Computed values

Si(100)-(2×1) surface with every surface dimer terminated by one F per atom, etch step (*Si)2(*SiF)SiF + HF(g) → (*Si)(*SiF)SiF2 + *SiH (HF breaking the Si-Si back bond), 1.18 nm² slab cell by rev-vdW-DF2//r2SCAN+rVV10 (remark: not checked against measurements) => adsorption energy E_ads prior to reaction, with negative values for exothermic adsorption -0.34 eV, reaction energy from the separated reactants to the product -0.67 eV
OH-terminated α-cristobalite SiO2(101) with 4.9 OH nm⁻² as single silanols, reaction O-H* + TiI4 → O-TiI3* + HI (first ligand exchange), A_cell = 1.63 nm² by RPBE//r2SCAN+rVV10 (remark: not checked against measurements) => binding energy of the reactant to the surface (negative if bound) 0.44 eV, reaction energy with reactants and products at infinite separation 0.30 eV, ΔE from infinitely separated reactants to infinitely separated products for the best of the sites tested 0.20 eV, ΔE (separated reactants → adsorbed products, before desorption) 0.31 eV, energy cost of releasing the product molecule from the surface into the gas phase -0.01 eV
Si(001)-(2×1)-Cl surface, reaction SiH4(g) + Cl* → SiH3* + HCl(g) (exchange with a surface group; the two bonds swap partners) at a surface Ge atom next to Si, in-plane supercell area 2.36 nm² by r2SCAN+rVV10 (remark: not checked against measurements) => E_ads of the unreacted molecule (negative = bound) -0.13 eV